Simulation summary

SiF(CH3)2(OSiH3) + H3PO4 = SiF(CH3)2(OP(O)(OH)2) + SiH3(OH) (aqueous, forward reaction), undissociated molecules at 1 mol/L in pure water, no explicit solvent by r2SCAN-D4/SMD//B3LYP-D4 (remark: checked against only a few measurements) -> ΔG of reaction (25 °C) 8.3 kJ/mol
transformation of H2O plus Si(OH)(NHSiH3)3 into SiH3(NH2) plus Si(OH)2(NHSiH3)2 under aqueous conditions, undissociated molecules at 1 mol/L in pure water, no explicit solvent by ωB97M-V/C-PCM//B3LYP-D4 (remark: checked against only a few measurements) -> ΔG of reaction (25 °C) -41.7 kJ/mol
transformation of HCl plus Zr(OH)3(NHZrF3) into ZrF3Cl plus Zr(OH)3(NH2) under aqueous conditions, undissociated molecules at 1 mol/L in pure water, no explicit solvent by PBE0-D3(BJ)/SMD//B3LYP-D4 (remark: checked against only a few measurements) -> ΔG of reaction (25 °C) -79.0 kJ/mol
transformation of HF plus GeF(OH)2(SiH3) into GeF2(OH)2 plus SiH4 under aqueous conditions, undissociated molecules at 1 mol/L in pure water, no explicit solvent by PBE0-D3(BJ)/SMD//B3LYP-D4 (remark: checked against only a few measurements; the continuum hydrates HF too weakly) -> ΔG of reaction (25 °C) -22.2 kJ/mol
transformation of HF plus SiBr(SiH3)3 into HBr plus SiF(SiH3)3 under aqueous conditions, undissociated molecules at 1 mol/L in pure water, no explicit solvent by LC-ωPBE-D3(BJ)/SMD//B3LYP-D4 (remark: checked against only a few measurements; the continuum hydrates HF too weakly) -> ΔG of reaction (25 °C) -0.6 kJ/mol
transformation of H3PO4 plus Si(OH)3(OHfF3) into P(O)(OH)2(OHfF3) plus Si(OH)4 under aqueous conditions, undissociated molecules at 1 mol/L in pure water, no explicit solvent by ωB97M-V/SMD//B3LYP-D4 (remark: checked against only a few measurements) -> ΔG of reaction (25 °C) -3.8 kJ/mol, electronic energy difference ΔEel (products minus reactants) -2.8 kJ/mol
SiF3(OSiH3) + H2SO4 = SiF3(OS(O)2(OH)) + SiH3(OH) (aqueous, forward reaction), undissociated molecules at 1 mol/L in pure water, no explicit solvent by DLPNO-CCSD(T)/CBS//B3LYP-D4 plus ωB97M-V/SMD solvation (remark: checked against only a few measurements) -> ΔG of reaction (25 °C) 52.2 kJ/mol
transformation of NH2OH plus SiH2(SiH3)2 into SiH(ONH2)(SiH3)2 plus H2 under aqueous conditions, undissociated molecules at 1 mol/L in pure water, no explicit solvent by LC-ωPBE-D3(BJ)/SMD//B3LYP-D4 (remark: checked against only a few measurements) -> ΔG of reaction (25 °C) -29.1 kJ/mol
HF + SiF3(OGe(OH)3) → SiF4 + Ge(OH)4 (in water), undissociated molecules at 1 mol/L in pure water, no explicit solvent by DLPNO-CCSD(T)/CBS//B3LYP-D4 plus ωB97M-V/SMD solvation (remark: checked against only a few measurements; the continuum hydrates HF too weakly) -> ΔG of reaction (25 °C) -18.0 kJ/mol
transformation of H2O plus SiH2(OH)(SiH2OH) into SiH2(OH)2 plus SiH3(OH) under aqueous conditions, undissociated molecules at 1 mol/L in pure water, no explicit solvent by ωB97M-V/C-PCM//B3LYP-D4 (remark: checked against only a few measurements) -> ΔG of reaction (25 °C) -132.5 kJ/mol
transformation of Cl2 plus GeH2(SiH3)2 into SiH3Cl plus GeH2Cl(SiH3) under aqueous conditions, undissociated molecules at 1 mol/L in pure water, no explicit solvent by ωB97M-V/C-PCM//B3LYP-D4 (remark: checked against only a few measurements) -> ΔG of reaction (25 °C) -323.3 kJ/mol
aqueous-phase process H3PO4 + SiF2(OH)2 → H2O + SiF2(OH)(OP(O)(OH)2), undissociated molecules at 1 mol/L in pure water, no explicit solvent by PBE0-D3(BJ)/SMD//B3LYP-D4 (remark: checked against only a few measurements) -> ΔG of reaction (25 °C) 21.1 kJ/mol
the aqueous reaction HCl + Si(OH)3(OB(OH)2) → BCl(OH)2 + Si(OH)4, undissociated molecules at 1 mol/L in pure water, no explicit solvent by LC-ωPBE-D3(BJ)/SMD//B3LYP-D4 (remark: checked against only a few measurements) -> ΔG of reaction (25 °C) 24.6 kJ/mol
the aqueous reaction HCl + In(OH)2(NHIn(OH)2(H2O))(H2O) → In(OH)2(NH2)(H2O) + InCl(OH)2(H2O), undissociated molecules at 1 mol/L in pure water, no explicit solvent by r2SCAN-D4/SMD//B3LYP-D4 (remark: checked against only a few measurements) -> ΔG of reaction (25 °C) -92.3 kJ/mol
transformation of H2O plus Ge(OH)3(NH2) into NH3 plus Ge(OH)4 under aqueous conditions, undissociated molecules at 1 mol/L in pure water, no explicit solvent by ωB97M-V/SMD//B3LYP-D4 (remark: checked against only a few measurements) -> ΔG of reaction (25 °C) -22.3 kJ/mol, electronic energy difference ΔEel (products minus reactants) -13.4 kJ/mol
the aqueous reaction H3PO4 + SiF(OH)2(OSiH3) → SiF(OH)2(OP(O)(OH)2) + SiH3(OH), undissociated molecules at 1 mol/L in pure water, no explicit solvent by ωB97M-V/SMD//B3LYP-D4 (remark: checked against only a few measurements) -> ΔG of reaction (25 °C) 17.0 kJ/mol, electronic energy difference ΔEel (products minus reactants) 13.4 kJ/mol
[SiH2(BH3)(SiH2OH)]⁻ + H2O → [SiH3(BH3)]⁻ + SiH2(OH)2 (in water), undissociated molecules at 1 mol/L in pure water, no explicit solvent by PBE0-D3(BJ)/SMD//B3LYP-D4 (remark: checked against only a few measurements) -> ΔG of reaction (25 °C) -93.5 kJ/mol
the aqueous reaction H2O2 + [Al(OH)3(NH2)]⁻ → NH3 + [Al(OH)3(OOH)]⁻, undissociated molecules at 1 mol/L in pure water, no explicit solvent by ωB97M-V/SMD//B3LYP-D4 (remark: checked against only a few measurements) -> ΔG of reaction (25 °C) -69.7 kJ/mol, electronic energy difference ΔEel (products minus reactants) -72.5 kJ/mol
transformation of HF plus SiF(OH)2(CH2SiH3) into SiH3(CH3) plus SiF2(OH)2 under aqueous conditions, undissociated molecules at 1 mol/L in pure water, no explicit solvent by LC-ωPBE-D3(BJ)/SMD//B3LYP-D4 (remark: checked against only a few measurements; the continuum hydrates HF too weakly) -> ΔG of reaction (25 °C) -111.5 kJ/mol
transformation of H2O2 plus GeH(OH)(SiH3)2 into H2O plus GeH(OH)(SiH3)(OSiH3) under aqueous conditions, undissociated molecules at 1 mol/L in pure water, no explicit solvent by DLPNO-CCSD(T)/CBS//B3LYP-D4 plus ωB97M-V/SMD solvation (remark: checked against only a few measurements) -> ΔG of reaction (25 °C) -454.3 kJ/mol
the aqueous reaction CH3C(O)OOH + SiH2(CH3)(SiH2OH) → CH3COOH + SiH2(CH3)(OSiH2OH), undissociated molecules at 1 mol/L in pure water, no explicit solvent by PBE0-D3(BJ)/SMD//B3LYP-D4 (remark: checked against only a few measurements) -> ΔG of reaction (25 °C) -523.7 kJ/mol
transformation of Si(OH)2(CH3)(OSiH3) plus NH2OH into Si(OH)2(CH3)(ONH2) plus SiH3(OH) under aqueous conditions, undissociated molecules at 1 mol/L in pure water, no explicit solvent by LC-ωPBE-D3(BJ)/SMD//B3LYP-D4 (remark: checked against only a few measurements) -> ΔG of reaction (25 °C) 21.3 kJ/mol
transformation of H2O2 plus Ge(SiH3)4 into H2O plus Ge(SiH3)3(OSiH3) under aqueous conditions, undissociated molecules at 1 mol/L in pure water, no explicit solvent by ωB97M-V/C-PCM//B3LYP-D4 (remark: checked against only a few measurements) -> ΔG of reaction (25 °C) -398.9 kJ/mol
[Si(OH)(BH3)(SiH3)2]⁻ + CH3C(O)OOH → [Si(OH)(BH3)(SiH3)(OSiH3)]⁻ + CH3COOH (in water), undissociated molecules at 1 mol/L in pure water, no explicit solvent by LC-ωPBE-D3(BJ)/SMD//B3LYP-D4 (remark: checked against only a few measurements) -> ΔG of reaction (25 °C) -515.6 kJ/mol
HF + Sn(OH)3(OSi(OH)3) → Si(OH)4 + SnF(OH)3 (in water), undissociated molecules at 1 mol/L in pure water, no explicit solvent by LC-ωPBE-D3(BJ)/SMD//B3LYP-D4 (remark: checked against only a few measurements; the continuum hydrates HF too weakly) -> ΔG of reaction (25 °C) -30.2 kJ/mol
HCl + Si(OH)3(OSi(OH)3) → SiCl(OH)3 + Si(OH)4 (in water), undissociated molecules at 1 mol/L in pure water, no explicit solvent by r2SCAN-D4/SMD//B3LYP-D4 (remark: checked against only a few measurements) -> ΔG of reaction (25 °C) 8.6 kJ/mol
aqueous reaction H2O + H9N3O2Si3 (SMILES O[Si]1(O)N[SiH2]N[SiH2]N1) → Si(OH)3(NHSiH2NHSiH2NH2), undissociated molecules at 1 mol/L in pure water, no explicit solvent by r2SCAN-D4/SMD//B3LYP-D4 (remark: checked against only a few measurements) -> ΔG of reaction (25 °C) -36.7 kJ/mol
H3PO4 + Zr(OH)3(OZr(OH)3) → Zr(OH)3(OP(O)(OH)2) + Zr(OH)4 (aqueous phase), undissociated molecules at 1 mol/L in pure water, no explicit solvent by ωB97M-V/SMD//B3LYP-D4 (remark: checked against only a few measurements) -> ΔG of reaction (25 °C) -19.7 kJ/mol, electronic energy difference ΔEel (products minus reactants) -13.8 kJ/mol
transformation of H2O plus Si(OH)(SiH3)2(SnH3) into Si(OH)2(SiH3)(SnH3) plus SiH4 under aqueous conditions, undissociated molecules at 1 mol/L in pure water, no explicit solvent by LC-ωPBE-D3(BJ)/SMD//B3LYP-D4 (remark: checked against only a few measurements) -> ΔG of reaction (25 °C) -83.1 kJ/mol
aqueous-phase reaction of Al(OH)2(OAl(OH)2(H2O))(H2O) with HBr to give AlBr(OH)2(H2O) and Al(OH)3(H2O), undissociated molecules at 1 mol/L in pure water, no explicit solvent by DLPNO-CCSD(T)/CBS//B3LYP-D4 plus ωB97M-V/SMD solvation (remark: checked against only a few measurements) -> ΔG of reaction (25 °C) -2.3 kJ/mol
aqueous reaction H14F2Si10 (SMILES F[Si]1(F)[SiH]2[SiH2][SiH]3[SiH2][SiH]([SiH2]2)[SiH2][SiH]1[SiH2]3) + H2O → H16F2OSi10 (SMILES O[Si](F)(F)[SiH]1[SiH2][SiH]2[SiH2][SiH2][SiH2][SiH]([SiH2]2)[SiH2]1), undissociated molecules at 1 mol/L in pure water, no explicit solvent by ωB97M-V/C-PCM//B3LYP-D4 (remark: checked against only a few measurements) -> ΔG of reaction (25 °C) -85.5 kJ/mol
the aqueous reaction H3PO4 + In(OH)2(NHIn(OH)2(H2O))(H2O) → P(O)(OH)2(OIn(OH)2(H2O)) + In(OH)2(NH2)(H2O), undissociated molecules at 1 mol/L in pure water, no explicit solvent by LC-ωPBE-D3(BJ)/SMD//B3LYP-D4 (remark: checked against only a few measurements) -> ΔG of reaction (25 °C) -50.5 kJ/mol